* orthorhombic GePtO4 (Cmmm, No. 65): hybrid DFT (HSE06) (remark: doubtful: it includes the strain energy of another functional's geometry) formation energy from the elements -1.1 eV/atom
* rhombohedral ordered BaS0.5Te0.5 (R3m, No. 160): DFT (PBEsol) (remark: without LO-TO splitting) highest Γ-point phonon frequency 202 cm^-1
* monoclinic ordered Au2Sn0.5Si0.5S3 (Cm, No. 8): DFT (PBEsol) (remark: doubtful) direction-averaged optical dielectric constant 7.039, long-wavelength refractive index n_∞ averaged over polarisation directions 2.653
* cubic Hf3ZrCN3 (Pm-3m, No. 221), (110) plane strained biaxially by +1.6%, remaining dimensions unchanged: PET-OMat-S (machine-learned potential) strain-induced change in total energy 10.77 meV atom⁻¹, mean biaxial stress (tension positive) 8.649 GPa
* TiW2 (Fd-3m): DFT (r2SCAN) cell volume per atom 17 Å^3/atom
* monoclinic Ba2SrNiO4 (C2/c, No. 15): LDA+U maximum spin magnetic moment on a single atom 1.437 μB
* cubic MgPtCuGa (F-43m, No. 216): DFT (PBEsol) compression modulus 135 GPa
* rhombohedral CaMgBiI (R-3m, No. 166): PET-OMat-S+D3(BJ) (machine-learned potential) lowest zone-center optical phonon frequency (negative if imaginary) 33.62 cm^-1
* cubic Pb7Si (P-43m, No. 215): PET-OMat-S (machine-learned potential) formation energy from the elements 0.3 eV/atom
* hexagonal ordered Ba0.5Ca0.5As (P-6m2, No. 187): DFT (r2SCAN) (remark: doubtful: the gap is so narrow that the bands may be inverted) average electron effective mass 0.23 m0
* W2Mo2Ir3Pt (Cmm2): DFT (PBEsol) (remark: without LO-TO splitting) highest Γ-point phonon frequency 232 cm^-1
* tetragonal GeSi5 (I-4m2, No. 119), -3% uniaxial deformation along [110], cell otherwise fixed: DFT (r2SCAN) mean distance to the closest neighbouring atom 2.341 angstrom, shortest Ge–neighbor distance in the first coordination shell 2.367 angstrom, longest center-to-vertex distance in the Ge coordination polyhedron 2.367 angstrom